Q: What does rev-vdW-DF2 give for cubic Sn3N4 [I-43d]?
A: The calculated band gap is 0.40 eV.
Experimentally, Sn3N4 (γ, spinel, Fd-3m) has a band gap of 1.55 eV.

Task: estimate the WC result for Sn2Si4C3Ge3 [P3m1].
Answer: N(E) within ~0.4 eV of E_F 0.219 states/eV per atom

Task: estimate the rev-vdW-DF2 result for MgSnO2 [P4mm].
Answer: mean atomic volume 18.0 Å^3/atom

Task: estimate the MS2 result for hcp Ta [P63/mmc].
Answer: N(E) within ~0.2 eV of E_F 1.237 states/eV per atom and Fermi-surface average of v_F 4.839 10⁵ m/s

Task: estimate the PW91 result for orthorhombic GaInPSb [P222_1] (remark: doubtful: it includes the strain energy of another functional's geometry).
Answer: E_f -0.16 eV/atom

Task: estimate the HSE06@PBE result for tetragonal PdK2H4 [I4/mmm].
Answer: calculated band gap 3.97 eV

Task: estimate the DFT-PBEsol result for trigonal GeBi3SbTe7 [P3m1].
Answer: m_h* (harmonic average over directions) 0.065 m_e

Task: estimate the r2SCANh result for tetragonal PbZrBa2O6 [P4/mmm] (at 8 gigapascals).
Answer: calculated E_g (direct) 3.567 eV